Computed values

[HISS] an O vacancy with added N near the interface of amorphous Al2O3 on bixbyite In2O3(001), 2.4 Å into the bixbyite In2O3 from interface 1 (remark: one site in one model; shallow levels aren't counted; the passivant doesn't stay bonded at the defect; the defect moves or rebonds away from this site; includes a wider rearrangement of the stack; a more oxidized form may be more stable): net charge of the most stable defect state at E_F − E_V = 0 in bixbyite In2O3 = 5 e